DFT results

ditantalum nitride in #162, zinc impurity atoms dissolved, rich limits from the elemental reference phases or the onset of spontaneous vacancy formation, neglecting secondary compound phases; RPBE on r2SCAN geometries (remark: the same calculation in r2SCAN missed its lab check); equilibrium activation energy Q for diffusion via Ta vacancies in the Ta-rich limit, measured from its lowest-energy site: 5.42 eV; equilibrium Ea for Ta-vacancy-assisted diffusion from the ground-state site, N-rich: 4.25 eV
tantalum disilicide in #180, rhenium impurity atoms dissolved, rich limits from the elemental reference phases or the onset of spontaneous vacancy formation, neglecting secondary compound phases; PBEsol on r2SCAN geometries (remark: the same calculation in r2SCAN missed its lab check; this route is in doubt); equilibrium activation energy Q for diffusion via Ta vacancies in the Ta-rich limit, measured from its lowest-energy site: 8.78 eV; equilibrium Ea for Ta-vacancy-assisted diffusion from the ground-state site, Si-rich: 7.04 eV
tantalum hemicarbide in #164, iridium impurity atoms dissolved, rich limits from the elemental reference phases or the onset of spontaneous vacancy formation, neglecting secondary compound phases; r2SCAN (remark: this method missed its lab check; this route is in doubt); equilibrium activation energy Q for diffusion via Ta vacancies in the Ta-rich limit, measured from its lowest-energy site: 7.65 eV; equilibrium Ea for Ta-vacancy-assisted diffusion from the ground-state site, C-rich: 6.56 eV
tantalum nitride in #187, beryllium impurity atoms dissolved, rich limits from the elemental reference phases or the onset of spontaneous vacancy formation, neglecting secondary compound phases; optB86b-vdW on r2SCAN geometries (remark: the same calculation in r2SCAN missed its lab check; this route is in doubt); equilibrium activation energy Q for diffusion via Ta vacancies in the Ta-rich limit, measured from its lowest-energy site: 5.66 eV; equilibrium Ea for Ta-vacancy-assisted diffusion from the ground-state site, N-rich: 2.63 eV